HSE06 gives interstitial B in molybdenite (MoS2) [P63/mmc, No. 194] (remark: a lower state may be missing; a further charge may be stable; this method missed its lab check) a lowest charge state that is stable of -1 e. HSE06 gives Ag replacing Sc in ordered Sc0.125Al0.875N [Cm, No. 8] (an ordered alloy) a lowest charge state that is stable of -2 e. HSE06 gives interstitial Ag in ZnInGaO4 [R3m, No. 160] (remark: a lower state may be missing; this method missed its lab check) a lowest charge state that is stable of 0.00 e. DD-RSH-CAM gives interstitial Ru in Y3Al5O12 garnet (remark: a lower state may be missing; a further charge may be stable; this method missed its lab check) a lowest charge state that is stable of 0.00 e. r2SCAN with HSE06 band edges gives interstitial Cr in ordered Hf0.5Zr0.5O2 [Cmmm, No. 65] (remark: a lower state may be missing; a further charge may be stable) a lowest charge state that is stable of 0.00 e. HSE06 gives As replacing N in c-BN a lowest charge state that is stable of 0.00 e. HSE06 predicts that Ge replacing Y in β-YF3 (remark: the carriers may be the host's own; a charge may not be stable; this method missed its lab check) has a lowest charge state that is stable of -3 e. HSE06 gives interstitial Ta in alpha-Al2O3 (remark: a lower state may be missing; a further charge may be stable; this method missed its lab check) a lowest charge state that is stable of -3 e. HSE06 predicts that interstitial Ta in Te-I (remark: a lower state may be missing; a further charge may be stable; this method missed its lab check) has a lowest charge state that is stable of -1 e. DD-RSH-CAM gives Ir on Al's site in wurtzite AlN [P63mc] (remark: a charge may not be stable) a lowest charge state that is stable of -4 e. r2SCAN with HSE06 band edges gives interstitial Si in rhombohedral YOF (remark: a lower state may be missing; a further charge may be stable) a lowest charge state that is stable of -2 e. r2SCAN with HSE06 band edges gives Ca replacing Si in 3C-SiC [F-43m, No. 216] (remark: a charge may not be stable) a lowest charge state that is stable of -2 e. HSE06 gives Se replacing O in c-In2O3 (remark: a further charge may be stable) a lowest charge state that is stable of 0.00 e. HSE06 gives Sb replacing W in 2H-WSe2 (remark: a charge may not be stable; this method missed its lab check) a lowest charge state that is stable of -2 e. DD-RSH-CAM gives interstitial Si in zinc-blende CdS (remark: a lower state may be missing; a further charge may be stable; this method missed its lab check) a lowest charge state that is stable of 0.00 e. HSE06 gives Ni replacing Al in YAl3N4 [Cm, No. 8] (an ordered alloy, on the 2a site with 4 N neighbours at a mean 1.96 Å) (remark: this method missed its lab check) a lowest charge state that is stable of -2 e. HSE06 predicts that interstitial Ti in alpha-Ga2O3 [R-3c] (remark: a lower state may be missing; a further charge may be stable; this method missed its lab check) has a lowest charge state that is stable of 0.00 e. DD-RSH-CAM predicts that N on O's site in MgO [Fm-3m] (remark: a further charge may be stable; this method missed its lab check) has a lowest charge state that is stable of -1 e. HSE06 gives interstitial Zn in ferroelectric LiNbO3 [R3c, No. 161] (remark: a lower state may be missing; a further charge may be stable; this method missed its lab check) a lowest charge state that is stable of 0.00 e. r2SCAN with HSE06 band edges predicts that interstitial Cr in MgAl2O4 spinel [Fd-3m] (remark: a lower state may be missing; a charge may not be stable) has a lowest charge state that is stable of -1 e. DD-RSH-CAM predicts that interstitial Cu in wurtzite InN [P63mc, No. 186] (remark: a lower state may be missing; this method missed its lab check) has a lowest charge state that is stable of 0.00 e.